{"compound": "CsBiO₃", "space_group": "Pm3̄m, no. 221", "system": "uniaxial strain ε = -1.6% along [001]", "method": "DFT (PBEsol)", "mass per unit volume [g/cm³]": 8.002, "mean nearest-neighbor separation [Å]": 2.335, "distance from bismuth to the closest atom in its first coordination shell [Å]": 2.136, "maximum first-shell Bi–neighbour separation r_max [Å]": 2.176, "⟨ε_⊥⟩ [%]": 0.245}
{"compound": "WTaSe2Te2", "space_group": "P3m1", "method": "rev-vdW-DF2", "mass per unit volume [g/cm³]": 9.083, "mean nearest-neighbor separation [Å]": 2.658, "lattice parameter a [Å]": 3.487, "c [Å]": 27.01, "avg. NN distance at the Ta site (6 neighbors) [Å]": 2.654}